Calculated properties

When a Pt2Co(001) slab (space group I41/amd) (d_slab = 11.4 Å) is calculated with DFT-PBEsol, the electronic density of states near the Fermi level (within about 0.2 eV) is 1.394 states/eV per atom, the spin polarization near EF is -55.65 % and the largest local magnetic moment (spin contribution) is 2.069 μ_B. We ran DFT-PBEsol on Cu6Y2Ca (space group P6/mmm) and found that its electronic density of states near the Fermi level (within about 0.2 eV) is 0.531 states/eV per atom, its polycrystalline shear modulus in the Voigt-Reuss-Hill approximation is 23.69 GPa, its polycrystalline Young's modulus (Hill) is 64.64 GPa, its elastic constant C11 is 129.9 GPa, its elastic constant C12 is 89.45 GPa and its elastic constant C13 is 56.66 GPa. When a Cu5Co2(100) slab (space group C2/m) (d_slab = 4.1 Å) is calculated with optPBE-vdW, the electronic density of states near the Fermi level (within about 0.2 eV) is 0.790 states/eV per atom, the spin polarization near EF is -54.04 % and the largest local magnetic moment (spin contribution) is 1.663 μ_B. When an Al5AuRu4(110) slab (space group P4/mmm) (d_slab = 8.6 Å) is calculated with DFT-PBEsol, the electronic density of states near the Fermi level (within about 0.2 eV) is 0.677 states/eV per atom. When the (100) surface of SrCa2Ga2 (space group I4/mmm) (12.1 Å film) is calculated with r2SCAN+SOC, the electronic density of states near the Fermi level (within about 0.2 eV) is 0.754 states/eV per atom. When a Ni2Se3(10-11) slab (space group R-3c) (d_slab = 10.0 Å) is calculated with DFT (LDA), the electronic density of states near the Fermi level (within about 0.2 eV) is 0.606 states/eV per atom. When a PdRh2Ti3(110) slab (space group P4/mmm) (d_slab = 6.1 Å) is calculated with r2SCAN+SOC, the electronic density of states near the Fermi level (within about 0.2 eV) is 1.021 states/eV per atom. When ScY3Mg2 (space group P4/mmm) is calculated with DFT-HSE06, the electronic density of states near the Fermi level (within about 0.2 eV) is 1.028 states/eV per atom. We ran WC on PdRh2 (space group I4/mmm) and found that its electronic density of states near the Fermi level (within about 0.2 eV) is 1.782 states/eV per atom and its Fermi velocity averaged over the Fermi surface is 3.349 10⁵ m/s. When a ScAsTe(100) slab (space group P4/nmm) (d_slab = 9.7 Å) is calculated with DFT-HSE06, the electronic density of states near the Fermi level (within about 0.2 eV) is 0.405 states/eV per atom. When the (010) surface of ZrTiN (space group Pmmn) (10.3 Å film) is calculated with DFT-PBEsol, the electronic density of states near the Fermi level (within about 0.2 eV) is 0.752 states/eV per atom. When a NbYSi(100) slab (space group I4/mmm) (d_slab = 3.9 Å) is calculated with DFT-r2SCAN, the electronic density of states near the Fermi level (within about 0.2 eV) is 1.312 states/eV per atom. When a GaCuSrSi2(100) slab (space group I-4m2) (d_slab = 8.5 Å) is calculated with HSEsol, the electronic density of states near the Fermi level (within about 0.2 eV) is 0.351 states/eV per atom. We ran DFT-PBEsol on an Y3C2(11-20) slab (space group R-3m) (d_slab = 9.0 Å) and found that its electronic density of states near the Fermi level (within about 0.2 eV) is 0.447 states/eV per atom. We ran DFT-HSE06 on InZnSr3 (space group Cmcm) and found that its electronic density of states near the Fermi level (within about 0.2 eV) is 0.522 states/eV per atom. When a (001) film of Au2Al (about 11 Å thick, with Ag for the outermost Au) is calculated with DFT-r2SCAN, the electronic density of states near the Fermi level (within about 0.2 eV) is 0.245 states/eV per atom.